Calculated properties

2H-MoSe2 (P63/mmc) with S on 2.08% of the Se sites (6.7×10²⁰ cm⁻³), bulk layered crystal, periodic array of neutral dopants, at the undoped r2SCAN+rVV10 lattice, no spin-orbit coupling | TASK on r²SCAN+rVV10 geometries (remark: not checked against measurements) | energy of the conduction valley at 0.25 of the way from K to H relative to the band edge (undoped host): 0.032 eV | change on doping in the energy of the conduction valley at 0.25 of the way from K to H relative to the band edge: -0.020 eV | depth of the valence valley at K below the valence band edge (undoped host): 0.330 eV | change on doping in the depth of the valence valley at K below the valence band edge: 0.013 eV
2H-WS2 (P63/mmc) with Se on 6.25% of the S sites (2.3×10²¹ cm⁻³), bulk layered crystal, periodic array of neutral dopants, at the undoped r2SCAN+rVV10 lattice, no spin-orbit coupling | HSE06 on r²SCAN+rVV10 geometries (remark: not checked against measurements) | energy of the conduction valley at 0.25 of the way from K to H relative to the band edge (undoped host): 0.125 eV | change on doping in the energy of the conduction valley at 0.25 of the way from K to H relative to the band edge: 0.073 eV